Computed values

Q: What does r2SCAN+rVV10 give for monoclinic Ba2CeThS6 in P2_1/c, #14?
A: The field gradient Vzz (Th) is -4.28 ×10²¹ V/m², the field gradient's asymmetry (Th) is 0.73, the quadrupole coupling size (Th) is 322 MHz and the highest NQR line (Th) is 89.0 MHz.

Q: What does r2SCAN+rVV10 give for C24H34N4NiS4 in P-1?
A: The nearest neighbours (H–C) is 1.08 Å, the nearest neighbours (N–C) is 1.32 Å, the nearest neighbours (C–C) is 1.39 Å, the nearest neighbours (C–S) is 1.71 Å and the nearest neighbours (Ni–S) is 2.19 Å.

Q: What does r²SCAN give for triclinic Au4InSi in P-1, #2?
A: The states at the Fermi level is 0.27 per eV per atom.

Q: What does r²SCAN give for tetragonal La2Rh2Au in P4/mbm, #127?
A: The mean interband ε2 from 800 to 2500 nm is 30.

Q: What does r²SCAN give for LaMnC2 in Amm2?
A: The elastic constant (C44) is 105 GPa, the elastic constant (C55) is 73.8 GPa and the elastic constant (C66) is 77.1 GPa.

Q: What does r²SCAN give for Mg3ZrRh4 in P4/mmm?
A: The resistivity times mean free path along worst axis is 13.4 ×10⁻¹⁶ Ω m².

Task: estimate the r²SCAN result for monoclinic Sr3In2Sn2 in C2/m, #12.
Answer: nearest neighbours (In–Sn) 2.85 Å and nearest neighbours (Sr–In) 3.41 Å

Task: estimate the r2SCAN with spin–orbit coupling result for orthorhombic Cs2Pt3Se4 in Fmmm, #69.
Answer: valence spin splitting 0.00 meV, valence spin splitting coefficient α 0.00 eV Å, conduction spin splitting 0.00 meV and conduction spin splitting coefficient α 0.00 eV Å